r2SCAN+rVV10 predicts that (001)-oriented polar orthorhombic Hf0.5Zr0.5O2 (space group Pca2_1) between short-circuited (110)-oriented molybdenum electrodes (8 cation planes thick, ordered alloy, bcc Mo strained to fit the film, abrupt single-domain model, polarization counted from cubic fluorite, with 1/6 O added for each outermost cation at its top interface, polarized toward the top interface, planes counted from the interface that the polarization points away from) (remark: not checked against measurements) has an out-of-plane polar cation-anion offset in cation plane 2 of 0.27 Å, an out-of-plane polar cation-anion offset in cation plane 3 of 0.29 Å, an out-of-plane polar cation-anion offset in cation plane 4 of 0.29 Å, an out-of-plane polar cation-anion offset in cation plane 5 of 0.29 Å, an out-of-plane polar cation-anion offset in cation plane 6 of 0.30 Å and an out-of-plane polar cation-anion offset in cation plane 7 of 0.30 Å. r2SCAN+rVV10 gives a polar Pca2_1 HfO2(001) slab between the Mo faces of two MoN(0001) electrodes shorted together (film thickness 8 cation planes, NiAs-type MoN electrodes strained to the film, sharp interfaces, single domain, cubic fluorite reference for P, plane index increasing in the direction of P) (remark: not checked against measurements; the electrode is strained by up to 5.7%) an out-of-plane polar cation-anion offset in cation plane 2 of 0.29 Å, an out-of-plane polar cation-anion offset in cation plane 3 of 0.31 Å, an out-of-plane polar cation-anion offset in cation plane 4 of 0.31 Å, an out-of-plane polar cation-anion offset in cation plane 5 of 0.31 Å, an out-of-plane polar cation-anion offset in cation plane 6 of 0.32 Å and an out-of-plane polar cation-anion offset in cation plane 7 of 0.32 Å. r2SCAN+rVV10 gives a polar Pca2_1 Hf0.5Zr0.5O2(001) slab between the Ta faces of two TaN(111) electrodes shorted together (8 cation planes thick, ordered alloy, rock-salt TaN strained to fit the film, abrupt single-domain model, polarization counted from cubic fluorite, polarized from bottom to top, with one O vacancy in the outermost layer at the bottom interface, one per 79 Å², neutral cell, planes counted from the interface that the polarization points away from) (remark: not checked against measurements; an electrode reconstructed) an out-of-plane polar cation-anion offset in cation plane 2 of 0.31 Å, an out-of-plane polar cation-anion offset in cation plane 3 of 0.32 Å, an out-of-plane polar cation-anion offset in cation plane 4 of 0.33 Å, an out-of-plane polar cation-anion offset in cation plane 5 of 0.33 Å, an out-of-plane polar cation-anion offset in cation plane 6 of 0.33 Å and an out-of-plane polar cation-anion offset in cation plane 7 of 0.33 Å. r2SCAN+rVV10 predicts that (001)-oriented polar orthorhombic Hf0.5Zr0.5O2 (space group Pca2_1) between short-circuited (110)-oriented tungsten electrodes (8 cation planes thick, ordered alloy, bcc W strained to fit the film, abrupt single-domain model, polarization counted from cubic fluorite, with 1/2 N added for each outermost cation at its top interface, polarized away from the top interface, planes counted from the interface that the polarization points away from) (remark: not checked against measurements) has an out-of-plane polar cation-anion offset in cation plane 2 of 0.28 Å, an out-of-plane polar cation-anion offset in cation plane 3 of 0.30 Å, an out-of-plane polar cation-anion offset in cation plane 4 of 0.30 Å, an out-of-plane polar cation-anion offset in cation plane 5 of 0.31 Å, an out-of-plane polar cation-anion offset in cation plane 6 of 0.31 Å and an out-of-plane polar cation-anion offset in cation plane 7 of 0.31 Å. r2SCAN+rVV10 predicts that (001)-oriented polar orthorhombic HfO2 (space group Pca2_1) between short-circuited (110)-oriented niobium electrodes (8 cation planes thick, bcc Nb strained to fit the film, abrupt single-domain model, polarization counted from cubic fluorite, planes counted from the interface that the polarization points away from) (remark: not checked against measurements) has an out-of-plane polar cation-anion offset in cation plane 2 of 0.29 Å, an out-of-plane polar cation-anion offset in cation plane 3 of 0.30 Å, an out-of-plane polar cation-anion offset in cation plane 4 of 0.30 Å, an out-of-plane polar cation-anion offset in cation plane 5 of 0.31 Å, an out-of-plane polar cation-anion offset in cation plane 6 of 0.31 Å and an out-of-plane polar cation-anion offset in cation plane 7 of 0.33 Å. r2SCAN+rVV10 predicts that a shorted capacitor of polar (Pca21) Hf0.5Zr0.5O2 (001) between Si-ended CoSi2(001) electrodes (8 cation planes thick, ordered alloy, fluorite-type CoSi2 strained to fit the film, abrupt single-domain model, polarization counted from cubic fluorite, planes counted from the interface that the polarization points away from) (remark: not checked against measurements; the electrode is strained by up to 5.1%) has an out-of-plane polar cation-anion offset in cation plane 2 of 0.29 Å, an out-of-plane polar cation-anion offset in cation plane 3 of 0.29 Å, an out-of-plane polar cation-anion offset in cation plane 4 of 0.29 Å, an out-of-plane polar cation-anion offset in cation plane 5 of 0.29 Å, an out-of-plane polar cation-anion offset in cation plane 6 of 0.30 Å and an out-of-plane polar cation-anion offset in cation plane 7 of 0.28 Å. r2SCAN+rVV10 gives a short-circuited capacitor of orthorhombic Pca2_1 Hf0.5Zr0.5O2(001) with NbN(001) electrodes (8 cation planes thick, ordered alloy, rock-salt NbN strained to fit the film, abrupt single-domain model, polarization counted from cubic fluorite, planes counted from the interface that the polarization points away from) (remark: not checked against measurements; the electrode is strained by up to 6.6%; the film became distorted at an interface) an out-of-plane polar cation-anion offset in cation plane 2 of 0.31 Å, an out-of-plane polar cation-anion offset in cation plane 3 of 0.22 Å, an out-of-plane polar cation-anion offset in cation plane 4 of 0.24 Å, an out-of-plane polar cation-anion offset in cation plane 5 of 0.24 Å, an out-of-plane polar cation-anion offset in cation plane 6 of 0.23 Å and an out-of-plane polar cation-anion offset in cation plane 7 of 0.23 Å. r2SCAN+rVV10 gives a short-circuited metal-ferroelectric-metal stack of orthorhombic Pca2_1 HfO2(001) with VO2-terminated SrVO3(001) on both sides (8 cation planes thick, cubic perovskite SrVO3 strained to fit the film, abrupt single-domain model, polarization counted from cubic fluorite, planes counted from the interface that the polarization points away from) (remark: not checked against measurements; the electrode is strained by up to 7.2%; an electrode reconstructed) an out-of-plane polar cation-anion offset in cation plane 2 of 0.31 Å, an out-of-plane polar cation-anion offset in cation plane 3 of 0.32 Å, an out-of-plane polar cation-anion offset in cation plane 4 of 0.32 Å, an out-of-plane polar cation-anion offset in cation plane 5 of 0.32 Å, an out-of-plane polar cation-anion offset in cation plane 6 of 0.33 Å and an out-of-plane polar cation-anion offset in cation plane 7 of 0.35 Å.